Computed values

ordered PdGa0.5Al0.5 [No. 4] by r2SCAN -> elastic constant C44 61.2 GPa, elastic constant C55 60.8 GPa, elastic constant C66 60.8 GPa, elastic constant C15 -0.8 GPa, elastic constant C25 -2.2 GPa, elastic constant C35 -1.8 GPa
Pt13Cu3 [Amm2] by r2SCAN -> electronic density of states N(E_F) with SO coupling 1.16 per eV per atom, atomisation energy per atom including spin-orbit effects 4.98 eV/atom
C38H30Cl2O2P2Ru [No. 2] by r2SCAN+rVV10 -> cell volume per atom 10.7 Å³/atom
La3Mg2Ga [Cmmm] by r2SCAN -> modulus of rigidity (G) 22.0 GPa, tensile modulus 55.6 GPa, transverse contraction ratio 0.26, density 4.97 g cm⁻³, bulk modulus −V(∂P/∂V) 39.2 GPa, A_U 1.9